Computed values

With PBEsol ΔSCF on r2SCAN+rVV10 geometries, we obtain for a C atom (in CH3; bonded to 3 H, and to Si of the surface) of reacted GaMe3 (split into C2H6Ga (on O) and CH3 (on Si)) on surface of dried amorphous SiO₂, with exposed Si atoms under strain and 1.4 free OH per square nanometre (at a coverage of 0.69/nm²) (remark: its lab check passed, but had no case like this; one small patch, and a learned potential made the glass; the surface is metastable, as it has a lower form; other products may be lower) a C 1s core-level binding energy (CLBE, from the surface's pre-adsorption vacuum level, aligned to one measured peak) of 290.29 eV.